Simulation summary

| Formula | Method | Remark | Activation barrier from the separately adsorbed reactants [eV] |
|---|---|---|---|
| the reaction CH2CCH2* + O* → CH2CCH* + OH* on Mo(111) | RPBE//rev-vdW-DF2 | - | 0.89 |
| surface step CCHCCHCHO* + O* → CCHCCHCO* + OH* on the (0001) face of ruthenium | optB88-vdW//rev-vdW-DF2 | the same calculation in rev-vdW-DF2 missed its lab check | 1.68 |